| Crystal | Symmetry | System | Method | Remark | Magnetic moment per atom [μB per atom] |
|---|---|---|---|---|---|
| calcium manganese oxide CaMnO2 | Pmmn, No. 59 | (4,4) superlattice | r²SCAN | not the ground state | 1.25 |
| cadmium nickel tin nitride CdNiSn2N4 | I-4, No. 82 | (1,1) superlattice | LAK | - | 0.25 |